{"compound": "tetragonal Ti₂NiB₂", "space_group": "#127", "system": "nickel-site manganese (MnNi), 1 in 8", "method": "PBEsol", "density of states within about 0.4 eV of the Fermi level [states/eV per atom]": 0.614}
{"compound": "V4NiGaC2", "space_group": "P-6m2", "method": "r2SCAN", "density of states within about 0.4 eV of the Fermi level [states/eV per atom]": 0.584}
{"compound": "rhombohedral AuCu₂Sn₃", "space_group": "#148", "method": "r2SCAN+SOC", "density of states within about 0.4 eV of the Fermi level [states/eV per atom]": 0.316}
{"compound": "monoclinic OsInO₄", "space_group": "#14", "method": "r2SCAN", "density of states within about 0.4 eV of the Fermi level [states/eV per atom]": 0.292, "spin polarisation near the Fermi level [%]": 1.97, "largest spin moment on one atom [μB]": 1.779}
{"compound": "tetragonal Mg₃Ge₂", "space_group": "#96", "method": "HSE06", "density of states within about 0.4 eV of the Fermi level [states/eV per atom]": 0.239}
{"compound": "monoclinic PtPd₃Se₈", "space_group": "#12", "method": "HSE06", "density of states within about 0.4 eV of the Fermi level [states/eV per atom]": 0.257}
{"compound": "tetragonal ZrNi₂Si₂", "space_group": "#139", "system": "zirconium-site scandium (ScZr), 1 in 5", "method": "HISS", "density of states within about 0.4 eV of the Fermi level [states/eV per atom]": 0.364}
{"compound": "orthorhombic Ba₂Cu₄GeSb₃", "space_group": "#21", "method": "r2SCAN", "density of states within about 0.4 eV of the Fermi level [states/eV per atom]": 0.339}